First-principles data

crystal & system & functional & remark & Si 2p CLS vs. the mean BE inside defect-free 4H-SiC [eV] \\
\hline
heterostructure of SiO$_2$ on 4H-SiC with (1$\bar{1}$00) substrate orientation & Si atom (bonded to 4 C at 1.86 to 1.89 Å; 2.6 Å from the defect's centre; 4.7 Å into the 4H-SiC from the interface) at interstitial H (charge +1; 2.9 Å into the 4H-SiC from the interface) in a stack & HSE06 ΔSCF & atoms' shifts narrowly missed their lab check; one small model of the interface; the frozen core made Si's shifts 12% too large in test molecules & 0.43 \\